Computed values

Crystal; Space group; System; measured; Functional; Remark; Result
CoMn2O3; Immm; (001) face, 8.9 Å film; -; DFT (PBE); -; theoretical band gap 0.00 eV
ordered Zr0.25Ti0.75; P63/mmc; (0001) face, 4.7 Å film; -; PET-MAD-S 1.6 (machine-learned potential); -; surface energy 1.87 J/m²
Co2CeSi2; I4/mmm; -; band gap 0 eV (a metal, no gap); r²SCAN+rVV10; -; theoretical band gap 0.00 eV
post-perovskite IrCaO3; -; neutral vacancy on the Ca sublattice, 30-atom cell; -; DFT (PBEsol); doubtful; "spin polarisation near the Fermi level -0.10 %; net spin moment of the cell 0.988 μB; largest spin moment on one atom 0.140 μB"
L10 NiFe; -; (110) face, 5.2 Å film; -; AM05; doubtful: it includes the strain energy of another functional's geometry; surface energy 3.12 J/m²
ordered Mg0.8Zn0.2O; Immm; -; -; rigid-ion Morse (force field); -; bulk modulus 172 GPa
HgSe; -; (110)-oriented film, about 9 Å thick, with S for the outermost Se; -; DFT (PBEsol); -; ionization energy 5.52 eV
Al4Cu3LiO8; C2; Al-site Zn (site 1 of 3), 1 in 8; -; DFT (PBEsol); -; substitution energy 4.05 eV
ordered Ga0.25Al0.75N; Pm; Al-site Cd (site 1 of 3), 1 in 12; -; r²SCAN+D4; -; "net spin moment of the cell 1 μB; largest spin moment on one atom 0.402 μB"
Ta5ZrC6; P-3m1; neutral vacancy on the Ta sublattice (site 1 of 3), 48-atom cell, from the pure elements; -; DFT (r2SCAN); -; formation energy 5.39 eV
Nb; Im-3m; (110) surface, 14.0 Å film; bulk Nb (Im-3m): band gap 0 eV (a metal, no gap); DFT (PBEsol); -; theoretical band gap 0.00 eV
ordered MoTe1.5S0.5; Cm; freestanding sheet, 1 layer; -; HSE06@PBE; doubtful; ionization energy 5.37 eV